Ru2CuAl3 (space group Cmmm); LDA (remark: doubtful: it includes the strain energy of another functional's geometry); enthalpy of formation -0.59 eV per atom
Lu2Si2O7 (lutetium pyrosilicate) (space group P4_12_12), neutral O-site vacancy (site 2 of 4), 44-atom cell, from the pure elements; MACE-MPA-0 (machine-learned potential); formation energy E_f 6.70 eV
Pu2Zn3Ga (space group R-3m); LDA; total magnetic moment per atom 1.78 μB/atom
KNaCdSnS4 (space group I-4), (100) surface, 7.0 Å film; HSE06; calculated direct gap E_g,dir 3.110 eV
CdSnAsSb (space group R3m), (11-20) surface, 8.9 Å film; PBEsol; ionization potential 4.73 eV
Mo2As2P (space group Cm); PBEsol; volume per atom 16.3 Å³/atom
Li4Tl2ICl5 (space group I-42m); r2SCAN (remark: doubtful); hole effective mass (harmonic mean over directions) 1.831 m_e
Cs2MgI4 (space group I4/mmm), (100) surface, 14.5 Å film; PBEsol+D3; calculated direct gap E_g,dir 2.640 eV
Ba5RhAu2 (space group Pbam), neutral Au-site vacancy, 32-atom cell, from the pure elements; r2SCAN; formation energy E_f 1.69 eV
YPd4Ga8 (space group I4/mmm); HSE06; second-order elastic constant C33 184.6 GPa; second-order elastic constant C44 45.58 GPa; Poisson's ratio ν_H in the Hill approximation 0.308
Ca2CuAl3 (space group P63/mmc), (10-10) surface, 14.5 Å film; r2SCAN; surface energy γ 0.91 J m-2
Mg3Y3PtCuAl (space group P3); r2SCAN; length of lattice vector a 7.755 Å; c 3.845 Å
FeAl3 (iron trialuminide) (space group P4_2/mnm), (001) surface, 12.6 Å film; HSEsol; calculated direct gap E_g,dir 0.617 eV
Cu4P3Se4 (space group P-1), S replacing P (site 2 of 3), 1 in 12; r2SCAN; calculated width of the largest electronic gap close to E_F 0.437 eV; calculated energy gap between occupied and unoccupied states 0.410 eV
Y2Sc4O9 (space group Cm), La replacing Sc (site 3 of 4), 1 in 8; HSE06; calculated width of the largest electronic gap close to E_F 5.393 eV; calculated energy gap between occupied and unoccupied states 5.393 eV
TiRhCuSn (space group F-43m), neutral Ti-on-Cu antisite defect, 32-atom cell, from the pure elements; PBEsol (remark: doubtful); formation energy E_f -0.33 eV
ordered MgSe0.5Te0.5 (space group I-42d), (110) surface, 17.5 Å film; HISS; calculated energy gap 3.71 eV
Ti3Nb3Al10 (space group Cmmm), neutral Al-site vacancy (next to 6 Al, 2 Nb and 4 Ti), 32-atom cell, from the pure elements; r2SCAN; formation energy E_f 2.70 eV
YAgS2 (space group P-42_1m), (001) surface, 4.1 Å film; HISS (remark: doubtful: it includes the strain energy of another functional's geometry); surface energy γ 0.41 J m-2
CuBiHfS4 (space group Imma), Ta replacing Hf, 1 in 4; r2SCAN (remark: doubtful); total spin magnetic moment of the cell 0.111 μB; largest local magnetic moment (spin contribution) 0.067 μB
Ga4P3As (space group Cc), neutral Ga-on-P antisite (site 1 of 3), 32-atom cell, from the pure elements; LDA (remark: doubtful: it includes the strain energy of another functional's geometry); formation energy E_f 1.84 eV
Cd2Zn4STeSe4 (space group Cm); HSE06; average nearest-neighbor distance around Te (CN = 4) 2.615 Å; average nearest-neighbor distance around Se (CN = 4) 2.544 Å
SbAlTe3 (space group P2_1/m), (010) surface, 4.0 Å film; SCAN (remark: doubtful: it includes the strain energy of another functional's geometry); surface energy γ 0.14 J m-2
FePt5 (space group P-62m), Ni replacing Fe, 1 in 6; r2SCAN; DOS within ~0.4 eV of E_F 0.920 states/eV per atom; electron spin polarization in an energy window around E_F -23.37 %; total spin magnetic moment of the cell 30.31 μB; largest local magnetic moment (spin contribution) 3.564 μB
In2Ga2SeTe3 (space group P3m1), Pb substituting for In (site 1 of 2), 1 in 8; r²SCAN+D3(BJ); length of lattice vector a 4.147 Å; c 17.21 Å; average distance from the impurity site to the 4 nearest atoms 3.126 Å; relative change in volume per atom 0.979 %
La6SbTe3S2 (space group C2/m); HSE06 (remark: doubtful: it includes the strain energy of another functional's geometry); enthalpy of formation -1.94 eV per atom
Ba2VSe3S (space group P2_1); PBEsol; DOS within ~0.4 eV of E_F 0.416 states/eV per atom; electron spin polarization in an energy window around E_F 91.09 %; largest local magnetic moment (spin contribution) 0.941 μB; Ba2VS4–Ba2VSe4 mixing energy (P21/m endmembers as reference) -3.269 meV/atom
δ-manganese orthogermanate, (010) surface, 4.6 Å film; HSE06 (remark: not the ground state); calculated energy gap 1.64 eV
KLiS (space group P6_3/mmc), Br replacing S, 1 in 8; PBEsol (remark: doubtful); total spin magnetic moment of the cell 0.101 μB; largest local magnetic moment (spin contribution) 0.003 μB
ordered WS1.5Te0.5 (space group P2/m), 2D sheet, 3 layers; rVV10 (remark: doubtful); m_e* 0.59 m_e
TaVSi2As2 (space group P4mm); PBEsol; DOS within ~0.4 eV of E_F 0.289 states/eV per atom
Ag2Bi2O2SSe (space group P4mm), Sn replacing Bi (site 2 of 2), 1 in 8; optPBE-vdW (remark: doubtful: it includes the strain energy of another functional's geometry); substitutional energy 0.30 eV